Calculated properties

We ran r²SCAN on Cu3AuS2 (P1) and found that its m_e* (9° from [011]) is 0.26 m₀, its electron eff. mass (11° off the (100) normal) is 0.39 m₀ and its m_e* (13° from [01−1]) is 2.0 m₀.

When TaS4 (tantalum sulfide) (C2/c, No. 15) is calculated with r²SCAN+rVV10, the electron effective mass along b is 0.25 m₀, the electron eff. mass (11° off the (100) normal) is 1.8 m₀ and the conduction-band effective mass at 11° from the c axis is 4.2 m₀.

We ran r²SCAN+U on MgV2O2F6 (P1) and found that its a-axis electron effective mass is 0.70 m₀ and its electron effective mass along b is 5.2 m₀.

When CuCdAlTe3 (Cm) is calculated with r²SCAN+rVV10, the electron effective mass along b is 0.12 m₀, the conduction-band effective mass at 24° from the c axis is 0.15 m₀ and the electron eff. mass (24° off the (100) normal) is 0.18 m₀.

When CsTmCdBr6 (P312) is calculated with r²SCAN+rVV10, the electron effective mass in the ab plane is 0.58 m₀ and the electron m* (∥ c) is 1.2 m₀.

When KLa5S8 (potassium lanthanum sulfide) (I-4, No. 82) is calculated with r²SCAN, the electron effective mass in the ab plane is 0.80 m₀ and the electron m* (∥ c) is 1.3 m₀.

When C16H13N3O2 (P-1) is calculated with r²SCAN+rVV10, the conduction-band effective mass at 4° from the c axis is 6.4 m₀ and the conduction-band effective mass at 10° from the a axis is 34 m₀.

We ran r²SCAN+rVV10 on RbKPdSe2 (rubidium potassium palladium selenide) (Imm2, No. 44) and found that its a-axis electron effective mass is 0.38 m₀, its electron effective mass along b is 0.52 m₀ and its electron m* (∥ c) is 12 m₀.